Within r2SCAN, an isolated Pr solute atom in MgZr2N (space group R-3m) is found to have a solution enthalpy ΔH_sol of praseodymium of 0.62 eV, a dissolution energy of praseodymium at saturation of 1.42 eV and a Pr impurity relaxation volume Ω_rel of 4.1 Å³.